Computed values

## (CH<sub>3</sub>)<sub>3</sub>CNH<sub>2</sub>(ads) → CH<sub>3</sub>C(CH<sub>2</sub>)(CH<sub>3</sub>)NH<sub>2</sub>(ads) + H(ads) on chd-precovered (1.9 nm⁻²) Ru(0001), 1.59 nm² cell, chd: 1,3-cyclohexadiene
harmonic transition-state theory on optB88-vdW//rev-vdW-DF2 results
remark: the same calculation in rev-vdW-DF2 missed its lab check on clean surfaces' barriers; any barrier to entering the layer is left out; may be too fast, as any rise to the separated fragments isn't counted
log10 of the reactive sticking coefficient at 300 °C, neglecting site blocking by the layer: -0.3

## reaction MoH2(EtCp)2* → MoH2(EtCp)* + (EtCp)* on Mo(110) precovered with 9.1 H per nm², 1.75 nm² of surface per periodic cell
harmonic transition-state theory on RPBE//rev-vdW-DF2 results
remark: only an estimate, as no saddle converged; may be too fast, as any rise to the separated fragments isn't counted
log10 of the reactive sticking coefficient at 300 °C, neglecting site blocking by the layer: 0.0